Computed values

## MgZn3O4 in No. 38
PBEsol results
remark: doubtful
mean electronic relative permittivity: 4.578
long-wavelength refractive index (mean over directions): 2.139

## Zn4Te3Se in No. 215
LDA results
remark: doubtful
mean electronic relative permittivity: 9.183

## Be2SiGeAs4 in No. 82
PBE results
remark: doubtful
mean electronic relative permittivity: 12.01
long-wavelength refractive index (mean over directions): 3.466

## Zn2Ge2AsP3 in C2
PBE results
remark: doubtful
mean electronic relative permittivity: 13.29
long-wavelength refractive index (mean over directions): 3.645

## Pb2SeSO6 in Pm
PBEsol results
mean electronic relative permittivity: 4.747

## K4ZnPAs in No. 160
PBEsol results
remark: doubtful
mean electronic relative permittivity: 4.916
long-wavelength refractive index (mean over directions): 2.217

## tetragonal barium titanium oxide in No. 99
PBEsol results
mean electronic relative permittivity: 6.206
long-wavelength refractive index (mean over directions): 2.491
measured: electronic permittivity = 5.76 (approximate, square of visible refractive index 2.4), refractive index = 2.365 (at 546 nm)

## HfZrSn2O8 in No. 82
PBE results
mean electronic relative permittivity: 5.188
long-wavelength refractive index (mean over directions): 2.278
birefringence (extraordinary less ordinary index): -0.105

## wurtzite gallium(III) phosphide
PBE results
remark: doubtful
mean electronic relative permittivity: 10.35
long-wavelength refractive index (mean over directions): 3.217
measured: GaP (F-43m): electronic permittivity = 9.1 (300 K); GaP (sphalerite, F-43m): refractive index = 3.37

## brannerite cadmium metavanadate
PBEsol results
mean electronic relative permittivity: 6.196
long-wavelength refractive index (mean over directions): 2.489

## MgZnTe2 in No. 115
PBE results
mean electronic relative permittivity: 7.072
long-wavelength refractive index (mean over directions): 2.659

## alpha-quartz SiO2 in P3121
PBEsol results
mean electronic relative permittivity: 2.481
long-wavelength refractive index (mean over directions): 1.575
birefringence (extraordinary less ordinary index): 0.010
measured: electronic permittivity = 2.4 (α-quartz), refractive index = 1.553 (quartz, at 589.3 nm, 293 K), size of the birefringence = 0.009 (quartz (amethyst), single crystal)

## spinel Si2GeN4
PBEsol results
mean electronic relative permittivity: 5.712
long-wavelength refractive index (mean over directions): 2.390
birefringence (extraordinary less ordinary index): 0.000

## TiSiCO6 in No. 3
PBEsol results
mean electronic relative permittivity: 3.164

## YGaAlN3 in No. 9
PBEsol results
mean electronic relative permittivity: 5.869

## zincblende magnesium selenide
PBEsol results
mean electronic relative permittivity: 4.783
long-wavelength refractive index (mean over directions): 2.187
birefringence (extraordinary less ordinary index): 0.000
measured: MgSe (phase not stated): refractive index = 2.44 (at 589 nm); MgSe (rock-salt, Fm-3m): electronic permittivity = 5.95